Simulation summary

BEEF-vdW predicts that Ag1 Mg1 Y2 in Fm-3m has a mean density of states in a window of roughly ±0.4 eV centred on EF of 1.096 states/eV per atom.

r²SCAN gives the (110) face of O4 Pt1 Ti1 in I41md (thickness t = 13.8 Å) an ionisation energy of 7.14 eV.

r2SCAN+SOC gives a neutral magnesium vacancy (site 2 of 2) in Cd1 Mg1 Se3 Zn1 in P3m1 (48-site supercell, all Δμ = 0 relative to the elemental phases) (remark: doubtful: it includes the strain energy of another functional's geometry) a formation energy E_f of 5.24 eV.

GGA-PBEsol predicts that the (001) face of Mo1 Nb1 Si1 in Pnma (thickness t = 8.0 Å) has a mean density of states in a window of roughly ±0.2 eV centred on EF of 0.800 states/eV per atom.

GGA-PBEsol gives Co5 Pd1 in P4/mmm a net magnetic moment μ of 1.42 μB per atom.

MACE-MPA-0 (machine-learned potential) gives a neutral copper vacancy in Cu1 Ge2 La2 Pd1 in P-6m2 (24-site supercell, all Δμ = 0 relative to the elemental phases) a formation energy E_f of 0.94 eV.

GGA-PBEsol predicts that Mg2 Pt1 Si1 Sr1 in I4mm has a mean density of states in a window of roughly ±0.4 eV centred on EF of 0.447 states/eV per atom.

GGA-PBEsol predicts that Ge1 Ni5 in Cmme has a net magnetic moment μ of 0.10 μB per atom.